First-principles data

DFT-PBEsol predicts that CaC2-type barium peroxide (at 2.5 GPa) (remark: doubtful) has a lattice constant c of 6.680 Å. In experiments on BaO2 (C11, tetragonal, I4/mmm) at ambient pressure, a = 3.816, c = 6.851 Å.

DFT (r2SCAN) gives cristobalite-like boron phosphate (+1% biaxial strain in the (100) plane) a lattice constant c of 6.728 Å, a density of 2.728 g/cm³, a mean distance to the nearest neighbour of 1.476 Å and a strain normal to the (100) plane of -0.056 %. As measured, unstrained BPO4 (I-4) has a density of 2.81 g/cm³. As measured, unstrained BPO4 (low-cristobalite type, I-4) has a = 4.345, c = 6.641 Å (298 K, powder XRD).

DFT-PBEsol gives Ga$_2$AlAs$_3$ (I-4m2, no. 119) (+2.25% uniaxial strain along [100]) a lattice constant c of 16.83 Å, a density of 4.654 g/cm³, a mean distance to the nearest neighbour of 2.464 Å, a shortest distance from Al to its first shell of neighbours of 2.459 Å, a longest distance from Al to its first shell of neighbours of 2.476 Å and a mean transverse strain of -0.565 %.

DFT-PBEsol gives B$_2$AsSb (P-4m2, no. 115) (+3% biaxial strain in the (100) plane) a lattice constant c of 5.172 Å, a density of 5.490 g/cm³, a mean distance to the nearest neighbour of 2.169 Å, a shortest distance from Sb to its first shell of neighbours of 2.250 Å, a longest distance from Sb to its first shell of neighbours of 2.281 Å and a strain normal to the (100) plane of -0.810 %.

DFT-PBEsol predicts that hexagonal close-packed zinc (remark: doubtful) has a lattice constant c of 4.896 Å and a longest distance from Zn to its first shell of neighbours of 2.870 Å. Experiment gives it a = 2.66, c = 4.94 Å (hcp, 298 K).

DFT-PBEsol gives γ-molybdenum monocarbide (-0.75% uniaxial strain along [11-20]) a lattice constant c of 2.809 Å, a density of 8.863 g/cm³, a mean distance to the nearest neighbour of 2.176 Å, a shortest distance from C to its first shell of neighbours of 2.176 Å, a longest distance from C to its first shell of neighbours of 2.182 Å and a mean transverse strain of 0.163 %. In experiments on unstrained MoC (WC type, P-6m2), the density is 8.774 g/cm³ (298 K, theoretical, from lattice constants). In experiments on unstrained MoC (simple hexagonal, P-6m2), a = 2.9, c = 2.81 Å.

rev-vdW-DF2 gives boron nitride (P-6m2, no. 187) (-2% biaxial strain in the (0001) plane) (remark: doubtful) a lattice constant c of 6.515 Å. In the lab, unstrained BN (α, hexagonal, P-6m2) shows a = 2.504, c = 6.661 Å.

DFT-PBEsol predicts that AlB2-type zirconium diboride (-1% biaxial strain in the (10-10) plane) has a lattice constant c of 3.471 Å, a density of 6.304 g/cm³, a mean distance to the nearest neighbour of 2.042 Å, a shortest distance from B to its first shell of neighbours of 1.809 Å, a longest distance from B to its first shell of neighbours of 1.830 Å and a strain normal to the (10-10) plane of 0.336 %. Experimentally, unstrained ZrB2 (P6/mmm) has a density of 6.2 g/cm³. Experimentally, unstrained ZrB2 (hexagonal, P6/mmm) has a = 3.169, c = 3.53 Å.

DFT (r2SCAN) gives NaTaN$_2$ (R-3m, no. 166) (-1.6% biaxial strain in the (11-20) plane) a lattice constant c of 16.61 Å, a density of 8.322 g/cm³, a mean distance to the nearest neighbour of 2.175 Å, a shortest distance from N to its first shell of neighbours of 2.087 Å, a longest distance from N to its first shell of neighbours of 2.106 Å and a strain normal to the (11-20) plane of 0.489 %. As measured, unstrained NaTaN2 (R-3m) has a = 3.139, c = 16.925 Å.

DFT-PBEsol gives AlBP$_2$ (P-4m2, no. 115) (+1% uniaxial strain along [100]) a lattice constant c of 5.198 Å, a density of 2.624 g/cm³, a mean distance to the nearest neighbour of 2.112 Å, a shortest distance from B to its first shell of neighbours of 2.042 Å, a longest distance from B to its first shell of neighbours of 2.054 Å and a mean transverse strain of -0.173 %.

DFT-PBEsol predicts that ordered Ga$_{0.5}$Al$_{0.5}$N (R-3m, no. 166) (+2% biaxial strain in the (11-20) plane) has a lattice constant c of 14.63 Å, a density of 5.652 g/cm³, a mean distance to the nearest neighbour of 2.068 Å, a shortest distance from N to its first shell of neighbours of 2.053 Å, a longest distance from N to its first shell of neighbours of 2.138 Å and a strain normal to the (11-20) plane of -0.672 %.

DFT-PBEsol gives tetragonal perovskite PTO (-3% biaxial strain in the (001) plane) (remark: doubtful) a lattice constant c of 4.677 Å, a shortest distance from O to its first shell of neighbours of 1.751 Å and a strain normal to the (001) plane of 9.799 %. Measurements on unstrained PbTiO3 (tetragonal perovskite, P4mm) find a = 3.895, c = 4.146 Å (298 K).

DFT-PBEsol predicts that Al$_2$BP$_3$ (I-4m2, no. 119) (-0.5% uniaxial strain along [100]) has a lattice constant c of 16.04 Å, a density of 2.539 g/cm³, a mean distance to the nearest neighbour of 2.197 Å, a shortest distance from B to its first shell of neighbours of 2.082 Å, a longest distance from B to its first shell of neighbours of 2.089 Å and a mean transverse strain of 0.102 %.

DFT-PBEsol predicts that Al2PSb (P-4m2) (-1% uniaxial strain along [100]) has a lattice constant c of 5.842 Å, a density of 3.527 g/cm³, a mean distance to the nearest neighbour of 2.464 Å, a shortest distance from Sb to its first shell of neighbours of 2.606 Å, a longest distance from Sb to its first shell of neighbours of 2.611 Å and a mean transverse strain of 0.255 %.

DFT (r2SCAN) gives Au$_2$PdSn (P-6m2, no. 187) (remark: doubtful) a lattice constant c of 5.597 Å.

rev-vdW-DF2 predicts that GaAlO3 (R3m) (+1% biaxial strain in the (0001) plane) (remark: doubtful) has a lattice constant c of 18.83 Å and a strain normal to the (0001) plane of -3.534 %.

DFT-PBEsol gives ordered In$_{0.5}$Al$_{0.5}$N (P3m1, no. 156) (-1.2% biaxial strain in the (10-10) plane) a lattice constant c of 5.389 Å, a density of 5.539 g/cm³, a mean distance to the nearest neighbour of 1.943 Å, a shortest distance from N to its first shell of neighbours of 1.856 Å, a longest distance from N to its first shell of neighbours of 2.162 Å and a strain normal to the (10-10) plane of 0.962 %.

DFT (r2SCAN) predicts that BaCO3 (R3m) (+4.5% uniaxial strain along [0001]) (remark: doubtful) has a lattice constant c of 9.369 Å.

DFT-PBEsol predicts that rhombohedral sodium azide (+2% uniaxial strain along [11-20]) (remark: doubtful: the cells may differ in a second way, such as a distortion that only some of them made, so their differences needn't come from the stated change) has a lattice constant c of 15.18 Å, a density of 1.869 g/cm³, a mean distance to the nearest neighbour of 1.503 Å, a shortest distance from Na to its first shell of neighbours of 2.465 Å, a longest distance from Na to its first shell of neighbours of 2.524 Å and a mean transverse strain of -1.298 %. In experiments on unstrained NaN3 (F5_1, trigonal, R-3m), a = 3.646, c = 15.214 Å and the density is 1.846 g/cm³.

DFT-PBEsol predicts that Mg2ZnTe3 (I-4m2) (remark: doubtful) has a lattice constant c of 19.09 Å.

DFT-PBEsol predicts that BeZn$_2$S$_3$ (P3m1, no. 156) (+2% biaxial strain in the (10-10) plane) has a lattice constant c of 9.209 Å, a density of 3.632 g/cm³, a mean distance to the nearest neighbour of 2.218 Å, a shortest distance from Zn to its first shell of neighbours of 2.298 Å, a longest distance from Zn to its first shell of neighbours of 2.343 Å and a strain normal to the (10-10) plane of -1.527 %.

DFT-PBEsol predicts that ordered Mg$_{0.5}$Zn$_{0.5}$O (R-3m, no. 166) (+1.5% biaxial strain in the (11-20) plane) has a lattice constant c of 14.84 Å, a density of 5.189 g/cm³, a mean distance to the nearest neighbour of 2.118 Å, a shortest distance from Zn to its first shell of neighbours of 2.145 Å, a longest distance from Zn to its first shell of neighbours of 2.177 Å and a strain normal to the (11-20) plane of -0.953 %.

DFT (r2SCAN) gives hexagonal close-packed lanthanum (-0.75% biaxial strain in the (10-10) plane) a lattice constant c of 5.963 Å, a density of 6.141 g/cm³, a mean distance to the nearest neighbour of 3.706 Å, a shortest distance from La to its first shell of neighbours of 3.706 Å, a longest distance from La to its first shell of neighbours of 3.826 Å and a strain normal to the (10-10) plane of 0.560 %. In experiments on unstrained La (α, P63/mmc), the density is 6.17 g/cm³ (300 K).

DFT-PBEsol predicts that B3N2P (I-4m2) (+1% biaxial strain in the (100) plane) has a lattice constant c of 11.98 Å, a density of 3.273 g/cm³, a mean distance to the nearest neighbour of 1.675 Å, a shortest distance from N to its first shell of neighbours of 1.631 Å, a longest distance from N to its first shell of neighbours of 1.648 Å and a strain normal to the (100) plane of -0.298 %.